Computed values

Ta on Mg's site in rutile MgF2 in P42/mnm was studied in r²SCAN with HSE06 band edges (remark: spin-orbit coupling matters here, and is left out; less sure for a partly filled d or f shell; an unsure finite-size correction; the host's gap may be too narrow), where its E(3+/2+) - E_VBM equals 2.94 eV, its E_CBM - E(3+/2+) equals 6.52 eV, its E(2+/+) - E_VBM equals 5.03 eV and its E_CBM - E(2+/+) equals 4.44 eV. Within r²SCAN+rVV10, Co substitutional at the W site of freestanding single-layer 2H-WSe2 (remark: such values missed their lab check) is found to have an E(+/0) - E_VBM of 0.19 eV, an E_CBM - E(+/0) of 1.52 eV, a vacuum-aligned ε(+1/0) of -5.16 eV, an E(0/-) - E_VBM of 1.10 eV, an E_CBM - E(0/-) of 0.61 eV and a vacuum-aligned ε(0/-1) of -4.25 eV.